Calculated properties

Hf2ZrTiCu4Si8 [I4mm] by PBEsol (remark: doubtful: it includes the strain energy of another functional's geometry) → excess enthalpy over a mechanical mixture of P4mm HfZrCu2Si4 and P4mm HfTiCu2Si4 10.38 meV/atom